rev-vdW-DF2//r2SCAN+rVV10 predicts that the etch step F(g) → F (on the site's own Si), with none of the surface's bonds parted (the first reaction of F• near the Si-Si back bond of (*Si)3SiBr) on Si(111) with every top Si atom bearing a single Br (cell area 1.15 nm²) (remark: r2SCAN+rVV10 missed its lab check on barriers; a barrierless path may exist; another bond may react more easily; its electronic state is in doubt; semilocal DFT tends to lower or remove radicals' barriers; the etchant has already bound at the start; the saddle may be that of another motion) has an activation barrier (from the start of the path) of 0.20 eV and a transition-state energy (relative to the separated reactants) of -2.66 eV.